[LAK on r2SCAN geometries] H-doped InGaZnO4 (R3m, 1.56% of O sites, 7.7×10²⁰ cm⁻³), crystal with Ga and Zn in separate layers, periodic array of neutral dopants, site beside 1 Ga and 3 Zn, at the undoped r2SCAN lattice, no spin-orbit coupling (remark: not checked against measurements): band velocity relative to the undoped band's (corrected for the array's band folding, at the Fermi surface) = 0.91, spectral weight kept by the unfolded band (at the Fermi surface) = 94 %, share of the band on H (at the Fermi surface) = 0.3 %, share of the band on the replaced atom before doping (at the Fermi surface) = 0.7 %
[LAK on r2SCAN geometries] Ge (Fd-3m) with Sb on 0.781% of the Ge sites (3.4×10²⁰ cm⁻³), periodic array of neutral dopants, at the undoped r2SCAN lattice, no spin-orbit coupling, conduction band edge taken at L (remark: not checked against measurements): band velocity relative to the undoped band's (corrected for the array's band folding, at the Fermi surface) = 0.99, spectral weight kept by the unfolded band (at the Fermi surface) = 98 %, share of the band on Sb (at the Fermi surface) = 2.5 %, share of the band on the replaced atom before doping (at the Fermi surface) = 0.8 %
[TASK on r2SCAN geometries] aluminum-doped 4H-SiC (P6_3mc) containing 1.0×10²¹ cm⁻³ of substitutional Al_Si (2.08% of that sublattice), neutral impurity under periodic boundary conditions, hexagonal-layer site surrounded by 4 C, site-symmetry group 3m, cell held at the undoped r2SCAN lattice, without spin-orbit coupling (remark: not checked against measurements; another form is close in energy, and other methods may prefer it): band velocity relative to the undoped band's (corrected for the array's band folding, at the Fermi surface) = 0.92, spectral weight kept by the unfolded band (at the Fermi surface) = 91 %, share of the band on Al (at the Fermi surface) = 1.6 %, share of the band on the replaced atom before doping (at the Fermi surface) = 0.5 %
[HSE06 on r2SCAN geometries] Ge (Fd-3m) with Al on 1.85% of the Ge sites (8.1×10²⁰ cm⁻³), periodic array of neutral dopants, at the undoped r2SCAN lattice, no spin-orbit coupling, conduction band edge taken at L (remark: not checked against measurements): band velocity relative to the undoped band's (corrected for the array's band folding, at the Fermi surface) = 1, spectral weight kept by the unfolded band (at the Fermi surface) = 96 %, share of the band on Al (at the Fermi surface) = 2.0 %, share of the band on the replaced atom before doping (at the Fermi surface) = 1.9 %
[TASK on r2SCAN geometries] P-doped SiGe (F-43m, 3.7×10²⁰ cm⁻³, 1.56% of Si sites substituted), ordered alloy, neutral dopants in a periodic supercell, undoped r2SCAN lattice parameters, without SOC (remark: not checked against measurements): band velocity relative to the undoped band's (corrected for the array's band folding, at the Fermi surface) = 0.96, spectral weight kept by the unfolded band (at the Fermi surface) = 82 %, share of the band on P (at the Fermi surface) = 6.3 %, share of the band on the replaced atom before doping (at the Fermi surface) = 0.7 %
[HSE06 on r2SCAN geometries] cubic SiC (3C, F-43m) with 6.25% of the silicon atoms replaced by tin (3.0×10²¹ cm⁻³), neutral dopants arranged periodically, fixed undoped r2SCAN cell, without spin-orbit interaction (remark: not checked against measurements): band velocity relative to the undoped band's (corrected for the array's band folding, conduction band, at the level that one electron per dopant would reach) = 0.99, spectral weight kept by the unfolded band (conduction band, at the level that one electron per dopant would reach) = 97 %, share of the band on Sn (conduction band, at the level that one electron per dopant would reach) = 7.6 %, share of the band on the replaced atom before doping (conduction band, at the level that one electron per dopant would reach) = 4.7 %
[LAK on r2SCAN geometries] cubic SiC (3C, F-43m) with 6.25% of the carbon atoms replaced by arsenic (3.0×10²¹ cm⁻³), neutral dopants arranged periodically, fixed undoped r2SCAN cell, without spin-orbit interaction (remark: not checked against measurements): band velocity relative to the undoped band's (corrected for the array's band folding, at the Fermi surface) = 1.05, spectral weight kept by the unfolded band (at the Fermi surface) = 76 %, share of the band on As (at the Fermi surface) = 5.1 %, share of the band on the replaced atom before doping (at the Fermi surface) = 1.4 %
[DFT (r2SCAN)] crystalline InP (F-43m) containing 6.25 Te_P impurities per hundred P sites (1.2×10²¹ cm⁻³), periodically repeated neutral impurity, at the pure host's r2SCAN+rVV10 lattice constants, SOC not included (remark: not checked against measurements): band velocity relative to the undoped band's (corrected for the array's band folding, at the Fermi surface) = 1.01, spectral weight kept by the unfolded band (at the Fermi surface) = 88 %, share of the band on Te (at the Fermi surface) = 1.6 %, share of the band on the replaced atom before doping (at the Fermi surface) = 2.6 %
[TASK on r2SCAN geometries] In2O3:Tl (Ia-3, 6.25% of In sites, [Tl] = 1.9×10²¹ cm⁻³), charge-neutral periodic doping, site bonded to 6 oxygen atoms, cell fixed to the undoped r2SCAN lattice, dopant site symmetry 2, no spin-orbit interaction (remark: not checked against measurements; another form is close in energy, and other methods may prefer it): band velocity relative to the undoped band's (corrected for the array's band folding, conduction band, at the level that one electron per dopant would reach) = 0.90, spectral weight kept by the unfolded band (conduction band, at the level that one electron per dopant would reach) = 66 %, share of the band on Tl (conduction band, at the level that one electron per dopant would reach) = 27 %, share of the band on the replaced atom before doping (conduction band, at the level that one electron per dopant would reach) = 3.3 %
[TASK on r2SCAN geometries] β-phase Ga2O3 (C2/m) at a doping level of 1.6×10²¹ cm⁻³ (I substituting for 2.78% of the O atoms), periodic array of neutral dopants, site beside 3 Ga (1 of them tetrahedral), at the undoped r2SCAN lattice, no spin-orbit coupling (remark: not checked against measurements; forms that distort the whole host were lower): band velocity relative to the undoped band's (corrected for the array's band folding, at the Fermi surface) = 1, spectral weight kept by the unfolded band (at the Fermi surface) = 87 %, share of the band on I (at the Fermi surface) = 1.6 %, share of the band on the replaced atom before doping (at the Fermi surface) = 1.4 %
[LAK on r2SCAN geometries] Zr-doped InGaZnO4 (R3m, 6.25% of Zn sites, 7.7×10²⁰ cm⁻³), Ga/Zn layer-ordered crystal, periodic neutral dopants, pristine r2SCAN cell, no SOC (remark: not checked against measurements): band velocity relative to the undoped band's (corrected for the array's band folding, at the Fermi surface) = 0.99, spectral weight kept by the unfolded band (at the Fermi surface) = 98 %, share of the band on Zr (at the Fermi surface) = 0.5 %, share of the band on the replaced atom before doping (at the Fermi surface) = 0.5 %
[LAK on r2SCAN geometries] In2O3 in the Ia-3 structure with 1.56% substitution of In by Al (4.8×10²⁰ cm⁻³), charge-neutral periodic doping, site bonded to 6 oxygen atoms, cell fixed to the undoped r2SCAN lattice, dopant site symmetry -3, no spin-orbit interaction (remark: not checked against measurements; another form is close in energy, and other methods may prefer it): band velocity relative to the undoped band's (corrected for the array's band folding, conduction band, at the level that one electron per dopant would reach) = 1, spectral weight kept by the unfolded band (conduction band, at the level that one electron per dopant would reach) = 100 %, share of the band on Al (conduction band, at the level that one electron per dopant would reach) = 0.3 %, share of the band on the replaced atom before doping (conduction band, at the level that one electron per dopant would reach) = 1.0 %